Calculated properties

YNiZn11 [P-1], neutral Ni-on-Zn antisite (next to 1 Ni, 2 Y and 9 Zn), 26-atom cell, from the pure elements
functional: MS1
remark: doubtful: it includes the strain energy of another functional's geometry
defect formation energy: 0.0 eV

PbZnS2 (lead zinc sulfide) [P3m1], neutral missing Pb atom (VPb) (3-fold site), 32-atom supercell, referenced to the pure elements
functional: LDA
remark: doubtful: it includes the strain energy of another functional's geometry
defect formation energy: 3.3 eV

Sb1 Sc1 Te1 [Pnma], (010) surface, film thickness 8.1 Å
functional: optB88-vdW
remark: doubtful: it includes the strain energy of another functional's geometry
surface energy: 0.8 J/m2

HfZrS3Se [C2/m], sheet, 2 layers
functional: rVV10
computed smallest direct gap: 0.841 eV